According to optB88-vdW, orthorhombic HfTaTi2N4 in Cmmm (remark: doubtful: it includes the strain energy of another functional's geometry) has a formation energy per atom of -1.81 eV atom⁻¹.
According to PET-OMAD-S+D3(BJ) (machine-learned potential), rhombohedral K4SSe in R-3m has a formation energy per atom of -1.17 eV atom⁻¹.
According to MS2, tetragonal Ga2AlBN4 in P-42m (+0.75% isotropic strain within the (001) plane) has an average volume per atom of 9.9 Å^3/atom.
According to HSE06, tetragonal Al3B2As5 in I-4m2 (remark: doubtful: it includes the strain energy of another functional's geometry) has a formation energy per atom of -0.25 eV atom⁻¹.